First-principles data

tetragonal LaPd₂Ge₂ (I4/mmm), at 2 GPa by PBE -> lowest optical phonon at the zone centre (negative if imaginary) 50.63 cm⁻¹
monoclinic Pd₃Zn₃SnGe (Pm), +3.6% biaxial strain in the (001) plane by PET-OMat-S (machine-learned potential) -> energy relative to the unstrained cell 10.58 meV/atom, mean in-plane stress, positive in tension 3.184 GPa
orthorhombic BaPbHf₂O₆ (Amm2) by HSE06 -> theoretical smallest direct gap 5.336 eV
trigonal SnPtS₄ (P3m1) by r2SCAN (remark: doubtful: it includes the strain energy of another functional's geometry) -> formation energy -0.5 eV/atom
monoclinic TiO₂ (C2/c) by PBE -> density 1.786 g/cm³, mean distance to the nearest neighbour 1.820 Å, lattice constant a 10.29 Å, lattice constant b 5.944 Å, lattice constant c 10.29 Å, β of the conventional cell 109.5 ° [experiment: TiO2 (orthorhombic): density = 4170 kg/m³ (293 K)]
tetragonal CdSnO₂ (P4mm), at 2 GPa by LDA -> volume 15 Å³/atom
monoclinic In₂TiAlSbAs₃ (Cm) by PBEsol -> magnetic moment 0.1 μB/atom
tetragonal La₂RuAlO₆ (I4/m), -2.4% uniaxial strain along [001] by PBE -> mean transverse strain 0.844 %
CoCuIn2 (P4/mmm) by SevenNet-0 (machine-learned potential) (remark: not the ground state; doubtful: it relaxed to a cell whose proportions differ from the given one's by over 8%) -> volume 16 Å³/atom
Ti3Ni3Al2 (Pm) by MEAM (force field) -> shear modulus (Hill average) 62.42 GPa, Young's modulus (Hill average) 163.5 GPa
rhombohedral PbHgS₂ (R3m) by PET-MAD-S 1.6 (machine-learned potential) -> volume 30 Å³/atom
GaAlB2N4 (R3m) by PBEsol -> volume 8 Å³/atom